Compound, Symmetry, System, Functional, Remark, Result
amorphous indium gallium zinc oxide with an atomic ratio of In:Ga:Zn = 1:1:2, -, "O atom (neighbours Ga at 1.87 Å (which has 4 O), Zn at 1.95 Å (4 O), In at 2.11 Å (3 O); 3.5 Å from the defect) at an O vacancy holding one H (charge 0; as H on metal; the missing O was bonded to 1 In, 1 Ga and 2 Zn; nearest metals In at 1.6 Å, Zn at 2.3 Å, Zn at 2.4 Å, Ga at 2.4 Å and Ga at 3.5 Å)", LAK on r²SCAN geometries, a learned potential made the glass; this form is never the stable one in HSE06, local s spin magnetization inside the PAW sphere 0.008 electrons; p-electron spin moment of the atom within its PAW sphere 0.071 electrons
diamond cubic Si, -, "pair made of a substitutional Au atom and a Na interstitial defect (Au_Si–Na_i), defect charge -1, electron spin 1/2, point symmetry ~C1", r²SCAN on HSE06 geometries, -, net unpaired spin on all gold atoms combined 0.18 electrons; net unpaired spin on all sodium atoms combined 0.01 electrons; net unpaired spin on all silicon atoms combined 0.81 electrons
NiSi, Pnma, "added Cr atom, in a Ni site, the original Ni pushed off it", r2SCAN, -, Bader charge on Cr 0.59 e; local magnetic moment on Cr 1.97 μB; Ω_rel 16.6 Å^3; shortest Cr-Si interatomic distance 2.36 angstrom; shortest Cr-Ni interatomic distance 2.48 angstrom
beta-Ga2O3 (C2/m) containing 3.2×10²¹ phosphorus atoms per cubic centimeter in place of 8.33% of its gallium atoms, -, "dopants: neutral and periodic, site neighbors: 4 O, lattice: undoped r2SCAN, site symmetry: m, SOC: off", TASK on r²SCAN geometries, not checked against measurements, theoretical host Eg without dopants 4.060 eV
tetragonal SrTiO3, I4/mcm, "Pt on Ti's site, net spin 0 μB at charge 0 and 1 μB at charge -1", DD-r²SCAN, "depends on the cell's size; may include a distortion of the host itself; from an extrapolated curve; such barriers missed their lab check, and real ones can be far lower", "classical activation energy for electron capture at charge 0, from the CC diagram 0.22 eV; activation barrier for capture of an electron at charge 0, Marcus model 0.22 eV; activation barrier for capture of a hole at charge -1, Marcus model 0.75 eV"
amorphous indium gallium zinc oxide with an atomic ratio of In:Ga:Zn = 4:2:3, -, "Ga atom (bonded to 5 O; 3.54 Å from the defect) at an O vacancy holding one H (charge -1; as H on metal; the missing O was bonded to 1 In, 1 Ga and 1 Zn; nearest metals Ga at 1.8 Å, Zn at 2.5 Å, In at 2.6 Å, Zn at 3.0 Å and In at 3.5 Å)", r2SCAN, "such values missed their lab check; a learned potential made the glass; it may ionize in a larger cell; metals trap two of the electrons, and in HSE06 such forms are almost never as stable as charge +1", nuclear quadrupole coupling constant C_Q of ⁷¹Ga 21.7 MHz; electric-field-gradient (EFG) asymmetry η 0.33
bare (010) β-Ga2O3, -, "C atom (in C2H6Ga; bonded to 3 H and Ga; C-Ga 1.97 Å) of reacted GaMe3 (split into C2H6Ga (on O) and CH3 (on Ga)), adsorbate coverage of 0.73 per nm²", r²SCAN ΔSCF on r²SCAN+rVV10 geometries, "its lab check passed, but had no case like this; the surface is metastable, as it has a lower form; other products may be lower", "C 1s binding energy (referenced to the vacuum level of the adsorbate-free surface, calibrated to one measured line) 289.92 eV"
α-cristobalite SiO2(101) with 4.9 single silanols per nm², -, "band of the Si-O stretch of OH bonded to Si (one mode per cell) at the reacting site after the step B-O-H* + Hf(NMe2)4 → B-O-Hf(NMe2)3* + HNMe2 (earlier: BCl3 binds at O-H and loses Cl as HCl, then H2O replaces the grafted group's Cl with OH, releasing HCl (twice)), 1.6 nm² cell", rev-vdW-DF2, the product may have lower forms, d_avg of the bonds involved in the stretching mode 1.620 angstrom
(0001)-oriented hexagonal La2O3 with a hydroxylated surface carrying 10.0 OH sites per nm², -, "surface O atom (bonded to H and 2 La, and to Al of the adsorbate; donating an H bond to O; 0.1 Å above the adsorbate-free surface's top heavy atom) beside the adsorbed product of the step O-H* + AlMe2(OiPr) → O-AlMe(OiPr)* + CH4, adsorbate coverage of 0.83 per nm²", PBEsol ΔSCF on r²SCAN+rVV10 geometries, "its lab check passed, but had no case like this; one of several forms of this termination; the surface is metastable, as it has a lower form; the substrate's O line converged slowly; the product may have lower forms; a little less sure, as it converged slowly", O 1s core-level shift with respect to the substrate line 2.83 eV
zircon (ZrSiO4), -, substitutional Pd impurity at the Si site (Pd_Si), r²SCAN with HSE06 band edges, -, ZPL for capture of a valence-band hole (initial charge state -2) 3.65 eV; reorganisation energy λ for hole capture by a centre of charge -2 0.94 eV; average phonon energy for hole capture in charge state -2 68 meV; lower bound to the Huang-Rhys S factor for hole capture at a centre in charge state -2 13.8; classical hole capture barrier from the configuration coordinate diagram (initial charge -2) 1.95 eV; 300 K emission peak width (FWHM) for capture of a VBM hole by the -2 charge state 0.64 eV
wurtzite AlN with Zn on 16.7% of the cation sites and Ti on 16.7% of the cation sites, -, "(0001) film at -2% biaxial strain, one quasi-random Al32Zn8Ti8N48 cell, uniform polarization reversal through the layered hexagonal structure", PBEsol, the same calculation in r2SCAN+rVV10 missed its lab check; real films switch at far lower fields, "forward intrinsic coercive field (maximum-slope estimate from the switching path) 35.4 MV/cm; intrinsic coercive field from the maximum slope of the switching path, backward 34.2 MV/cm"
gaseous InMe2(NC4H8), -, name: dimethyl(pyrrolidino)indium, binary-encounter-Bethe (BEB) theory on G0W0 levels//ωB97X-D3(BJ), not checked against measurements, total electron ionization cross section at 50 eV 24.0 Å²; total electron ionization cross section at 70 eV 25.2 Å²; total electron ionization cross section at 100 eV 24.5 Å²; total electron ionization cross section at 200 eV 19.5 Å²; total electron ionization cross section at 500 eV 11.5 Å²; total electron ionization cross section at 1000 eV 7.02 Å²
w-AlN, -, "pair made of a substitutional S impurity at the N site and a substitutional Ti impurity at the Al site (S_N–Ti_Al), lowest-energy configuration for each charge state", r2SCAN, not checked against measurements, "defect relaxation volume in charge state +1 at EF = E_VBM 16.0 Å^3; Ω_rel for q = +1 with EF at the conduction-band minimum 22.8 Å^3; sensitivity of the defect formation energy to biaxial tensile strain in the (001) plane, charge state +1, electron chemical potential at the VBM -290 meV/%; minimum ∂E_form/∂ε over orientations, uniaxial tension along [100] with lateral relaxation, charge state +1, Fermi level at Ev -106 meV/%; maximum strain derivative of the defect formation energy over orientations, uniaxial tension along [100], charge state +1, Fermi level at the VBM -97 meV/%"
gas-phase ion-pair formation e⁻ + ZrH(vinyl)3 → Zr(vinyl)3⁺ (rearranged) + H⁻ + e⁻, -, -, r²SCAN-D4//ωB97X-D3(BJ), not checked against measurements, thermodynamic threshold (T = 0 K) 7.76 eV
amorphous ternary oxide containing gallium and zinc in a mole ratio of 1 to 1, -, "O atom (bonded to 2 Ga and 1 Zn at 1.82 to 2.04 Å), quenched structure 7, no defects", LAK on r²SCAN geometries, "such values missed their lab check; a learned potential made the glass; the sign means little, as η is near 1", electric quadrupole coupling constant C_Q of the O-17 nucleus 5.24 MHz
gas-phase ion-pair formation e⁻ + ScCp2H → ScCp2⁺ + H⁻ + e⁻, -, -, r²SCAN-D4//ωB97X-D3(BJ), not checked against measurements, thermodynamic threshold (T = 0 K) 7.31 eV
amorphous indium gallium zinc oxide with an atomic ratio of In:Ga:Zn = 2:1:1, -, "Zn atom (bonded to 5 O at 1.93 to 2.26 Å), quenched structure 8, no defects", r²SCAN with semicore states, such values missed their lab check; a learned potential made the glass, QCC C_Q for Zn-67 30.7 MHz
C, Fd-3m, "pair made of a substitutional Al atom and a H interstitial defect (Al_C–H_i), M_tot = 1 μ_B at q = -1, M_tot = 0 μ_B at q = -2", HSE06, the pair isn't bound at some charges, E(2-/-) - E_VBM 4.89 eV; E_CBM - E(2-/-) 0.40 eV
amorphous ternary oxide containing indium and zinc in a mole ratio of 1 to 3, -, "Zn atom (bonded to 4 O at 1.91 to 2.10 Å), quenched structure 7, no defects", LAK on r²SCAN geometries, such values missed their lab check; a learned potential made the glass, QCC C_Q for Zn-67 -23.0 MHz
ZrHfO4, Pc, "pair made of a substitutional La impurity at the Hf site and an O vacancy defect (La_Hf–Vac_O), polar orthorhombic polymorph, (001) planes occupied alternately by hafnium and zirconium, defect of net charge -3 at the oxygen position 2.04 to 2.13 Å from 2 Hf and 2.17 Å from 1 Zr", r2SCAN, such values missed their lab check, "initial-state O 1s core-level shift ΔEB with respect to the perfect crystal for the atom at 2.4 Å from the defect centre -0.59 eV; initial-state O 1s core-level shift ΔEB with respect to the perfect crystal for the atom at 2.6 Å from the defect centre -0.55 eV; initial-state O 1s core-level binding-energy shift relative to the perfect crystal (single atom 2.7 Å from the defect center, lower value of the 2 inequivalent sites at that distance) -0.61 eV; initial-state O 1s core-level shift (CLS, binding-energy scale) from pristine bulk for one atom in the shell 2.7 Å from the defect center, higher in value of the shell's 2 site classes -0.07 eV; initial-state O 1s core-level shift ΔEB with respect to the perfect crystal for the atom at 2.9 Å from the defect centre -0.58 eV; initial-state O 1s core-level shift ΔEB with respect to the perfect crystal for the atom at 3.0 Å from the defect centre -0.21 eV"
Mn substituting for Al at the coincidence interface of NiAl(110) with N-terminated wurtzite AlN(000-1), -, "one solute atom per 0.93 nm², matched at 8:11 surface cells, rotated by 12.4°, AlN strained by 3.7% and -2.7%", r2SCAN, "not checked against measurements; an idealized interface, with no sites tried inside the AlN", "E_seg,min (from a substitutional site in bulk NiAl, negative if bound) -0.22 eV"
amorphous indium gallium zinc oxide with an atomic ratio of In:Ga:Zn = 3:2:1, -, "Ga atom (bonded to 5 O; 3.41 Å from the defect) at an O vacancy (charge +2; the missing O was bonded to 1 In and 2 Ga; nearest metals In at 1.9 Å, Ga at 2.2 Å, Ga at 2.7 Å, Ga at 3.4 Å and Ga at 3.5 Å)", HSE06 on r²SCAN geometries, such values missed their lab check; a learned potential made the glass; includes a lasting rearrangement of the glass, nuclear quadrupole coupling constant C_Q of ⁷¹Ga -20.1 MHz
amorphous ternary oxide containing gallium and zinc in a mole ratio of 5 to 1, -, "Ga atom (bonded to 5 O at 1.89 to 2.08 Å), quenched structure 8, no defects", LAK on r²SCAN geometries, such values missed their lab check; a learned potential made the glass, nuclear quadrupole coupling constant C_Q of ⁷¹Ga 18.8 MHz
otherwise adsorbate-free Si(001)-(2×1), -, "reaction CH3* + H* → CH4(g) (recombinative desorption) at facing atoms of two dimer rows (Ge-CH3 and Ge-H), surface cell area 2.36 nm²", RPBE//r²SCAN+rVV10, "not checked against measurements; a bare dimer is flat rather than buckled in some state; a state with two lone dangling bonds may have a lower, spin-polarized form; its electronic state is in doubt", "reaction energy to the adsorbed products, before desorption 0.91 eV"